First-principles data

Formula & Space group & Theory & Result \\
\hline
NiPd$_4$ & R$\bar{3}$m, rhombohedral & r²SCAN & calculated electronic band gap 0.00 eV \\
CaCu$_3$Ni$_2$W$_2$O$_{12}$ & Pn$\bar{3}$, cubic & r²SCAN+U, by a search for non-collinear orders & M$_{tot}$ (noncollinear) 0.00 μB per formula unit \\
YFeIr & Imma & r²SCAN & formation enthalpy -0.59 eV/atom \\
Hf$_2$O$_3$Se & P2$_1$/m, monoclinic & r²SCAN+rVV10 & crystal density 7.56 g/cm^3; formation energy ΔE$_{cp}$ relative to the most competing phases 242 meV atom⁻¹; cohesive energy E$_c$ 7.15 eV/atom \\
Y$_3$Fe$_4$Ni$_2$Ge$_6$ & I4/mmm, tetragonal & PBEsol & cell volume per atom 15.6 A^3/atom \\
Mn$_3$OsB & P4mm, tetragonal & r²SCAN & net spin moment 0.00 Bohr magnetons per atom \\
IrO(AsO$_4$) & Pnna, orthorhombic & r²SCAN+rVV10 & crystal density 5.27 g/cm^3; formation energy ΔE$_{cp}$ relative to the most competing phases 108 meV atom⁻¹; cohesive energy E$_c$ 4.51 eV/atom \\
FeNbTe$_2$ & Pmna, orthorhombic & r²SCAN+rVV10 & formation enthalpy -0.35 eV/atom \\